First-principles data

Compound; Symmetry; Case; Method; Remark; Result; expt.
Hf2N2S; P63/mmc; (0001) in-plane biaxial strain of -4.5%, no out-of-plane cell relaxation; RPBE; -; direction-averaged hole mass mh (harmonic mean) 0.429 m₀; -
TiW3Al2C2; P-3m1; P-3m1 ordering, 0% unlike pairs; PBE; doubtful: it includes the strain energy of another functional's geometry; heat of formation -0.2 eV/atom; -
K4CrPtF12; R-3m; -; PBE; -; V/N 17 Å³ per atom; -
lonsdaleite (carbon); P63/mmc; (0001) in-plane biaxial strain of +2%, no out-of-plane cell relaxation; LDA; -; direction-averaged hole mass mh (harmonic mean) 0.463 m₀; unstrained C (diamond, Fd-3m): hole mass = 1.1 m_e (300 K)
Li2Ag4ZnPb; R-3m; -; PET-OMat-S (machine-learned potential); without LO-TO splitting; highest Γ-point phonon frequency 293 cm^-1; -
PdAl2Sn2; P-3m1; -; PBE; doubtful: it includes the strain energy of another functional's geometry; heat of formation -0.1 eV/atom; -
Ti6BC3; Amm2; -; r²SCAN; -; "D_calc 5.090 g/cc; ⟨dNN⟩ 2.156 Å; unit-cell edge length a 3.129 Å; b 8.617 Å; unit-cell parameter c 8.084 Å; mean first-shell distance at the Ti site 2.440 Å"; -
In4Ga2P3As3; Cm; -1.5% biaxial strain parallel to (001); PBE; doubtful: the gap is so narrow that the bands may be crossed or inverted; calculated minimum direct band gap 0.043 eV; -